Simulation summary

crystal, symmetry, system, theory, remark, result
clean GaP(110), -, "etch step *GaF + HF(g) → *GaF-F + H (on 1 P) (HF splitting its H-F bond; once the site has reacted with 1 HF), 1.25 nm^2 surface supercell", rev-vdW-DF2//r²SCAN+rVV10, not checked against measurements, "intrinsic barrier from the adsorbed state 1.32 eV; relative energy of the transition state, with the separated reactants as zero 0.39 eV"
In3AlAs4, "P-43m, no. 215", "palladium in an interstitial position (Pd(i)), alloy with an ordered atomic arrangement", r²SCAN+rVV10 with HSE06 band edges, a lower state may be missing, highest stable charge state 1 e; lowest stable charge state 0.00 e
interstitial H near SiO2 on polar Al0.25Ga0.75N faces, -, "3.6 Å into amorphous SiO2 from interface 1 (metal-polar Al0.25Ga0.75N(0001)/SiO2), bonded to 1 O at charge +1 and to 1 Si at charge -1", HISS, one site in one model; shallow levels aren't counted; the defect moves or rebonds away from this site; its depth differs with its charge, stable charge state at the VBM of Al0.25Ga0.75N 1 e; stable charge state at the CBM of Al0.25Ga0.75N -1 e
hydroxylated (101) face of α-cristobalite SiO2 with 4.9 OH nm⁻² present as single silanols, -, "band of the O-H stretch of hydrogen-bonded OH bonded to Si (one mode per cell) at the reacting site after the step O-SiMe3* + AlMe2(OiPr) → O-AlMe(OiPr)* + SiMe4 (earlier: SiMe3(NMe2) binds at O-H and loses NMe2 as HNMe2), supercell cross-section 1.6 nm²", PBEsol, such values missed their lab check in r2SCAN+rVV10; the product may have lower forms, harmonic normal-mode frequency 2570 cm^-1
m-HfO2, -, "scandium–carbon defect pair (ScHf–CO), charge +1, spin 1, on the O site with 3 Hf at a mean 2.08 Å, about C1 symmetry, nucleus: Sc with 6 O at 2.06 to 2.19 Å and 1 C at 2.31 Å, part of the defect, 2.31 Å from the atom with the most spin", r²SCAN on HSE06 geometries, not checked against measurements; the ground state is unsure, ⁴⁵Sc quadrupolar coupling constant CQ 16.1 MHz
the reaction TaI5* → TaI4* + I* on Si-terminated TaSi2(10-12) precovered with 7.9 Cl per nm², -, 1.53 nm² cell, harmonic transition-state theory on r²SCAN+rVV10//rev-vdW-DF2, "the same calculation in rev-vdW-DF2 missed its lab check on clean surfaces' barriers; the surface itself rearranges; counts from the reactant's rearranged layer; the top may be too high, as its layer is in a higher form than the reactant's; may include a further rebuilding of the surface; any barrier to entering the layer is left out; only an estimate, as no saddle converged; may be too fast, as any rise to the separated fragments isn't counted", decadic logarithm of the reactive sticking coefficient at 300 °C in the absence of blocking by the layer -8.4
pristine Mo(110), -, "ordered monolayer of the sulfonic acid C10H5F17O3S (R-SO3H → RSO3* + ½ H2, R = 1H,1H,2H,2H-perfluorodecyl), 3.58 molecules/nm², 1 per cell", optB88-vdW on rev-vdW-DF2 geometries, not checked against measurements; noisy by about 0.05 eV, bare-surface work function Φ0 4.85 eV
cyclo[CH2CH2CH2CH2CHCH]* → cyclo[CH2CH2CH2CHCHCH]* + H* step on hexagonal MoSi2(10-11) (Si termination), -, -, optB88-vdW//rev-vdW-DF2, the same calculation in rev-vdW-DF2 missed its lab check, transition-state energy relative to the adsorbed reactant 1.54 eV; transition-state energy relative to the gas-phase reactant 0.15 eV
Mn_1 on monolayer WS2, -, -, HSE06+D3(BJ)//r²SCAN+rVV10, the same calculation in r2SCAN+rVV10 missed its lab check on metal adatoms; functionals disagree on its spin, "adatom adsorption energy, E_ads = E(slab+atom) − E(slab) − E(atom) -0.442 eV"
added Sn atom in a-W50Si20N30, -, "atom relaxed after insertion at the largest voids, unweighted mean over sites", RPBE on r²SCAN geometries, not checked against measurements; a learned potential made the glass, solution energy with bulk tin as the reference state 1.79 eV
the aqueous cleavage of the Ti-O bond of Ti(OH)F2-OTi(OH)3 (a cluster model of TiO2) by HF with H3O⁺, -, "3 further explicit waters, etchant at 1 mol/L, its parts already together, an alternative to the lowest path found, a path on which the metal first binds the new group", ωB97M-V/C-PCM//B3LYP-D4, "this method missed its lab check; the metal has fewer neighbors than in many solids, so may react far more easily than its film; the metal may hold too few waters; ωB97M-V's barriers on metals are below measured ones; forms with a further bridge, which can be much lower, were left out", activation free energy at 25 °C (largest rise from the reactants or any earlier minimum) 76.8 kJ mol⁻¹
surface reaction COOH(a) → CO2(a) + H(a) on the Si termination of HfSi(210) (unit cell axes b < c < a), -, -, RPBE//rev-vdW-DF2, -, transition-state energy relative to the adsorbed reactant 0.53 eV
CoF on Co/Si-terminated CoSi2(110), -, -, RPBE//rev-vdW-DF2, "the same calculation in rev-vdW-DF2 missed its lab check; some starts fell apart, so it may be short-lived", formation energy referenced to solid Co and gas-phase HF and H2 -0.09 eV
"ZrO2 (polar orthorhombic, No. 29) doped with Ba and Mo on 3.12% and 3.12% of the cation sites respectively", -, "fully relaxed, one Zr30BaMoO64 SQS, uniform shift-across (SA) switching path through Pbcm, O passing through the cation planes", PBEsol, not checked against measurements, ferroelectric switching barrier 118.5 meV per formula unit; end-point energy difference of the switching path (final minus initial) at fixed dopant arrangement 0.9 meV per formula unit; spontaneous polarization Ps (half the switched charge along c) 67.3 μC/cm2
SiH2I2 adsorbed on the Si-terminated NiSi2(111) surface pre-covered by 6.1 I nm⁻², -, cell cross-section 1.15 nm^2, rev-vdW-DF2, this method missed its lab check on clean surfaces, "surface binding energy of the adsorbate, Eb (negative if bound) -0.51 eV; shift in adsorption energy vs. the clean surface (positive if weaker) 0.03 eV"
zinc-blende InP, -, "carbon in an interstitial position (C(i)), charge state 0, 2 unpaired spins, defect concentration 1e20 cm⁻³", r²SCAN + T-matrix and Boltzmann transport, "this method missed its lab check; leaves out scattering by the defect's spin or reorientation; rough, as an atom is too loosely held to be harmonic", lattice thermal conductivity κL at 300 K for a boundary mean free path of 20 nm 3.84 W/(m K); lattice thermal conductivity κL at 300 K for a boundary mean free path of 100 nm 8.07 W/(m K); lattice thermal conductivity κL at 300 K for a boundary mean free path of 1000 nm 14.1 W/(m K)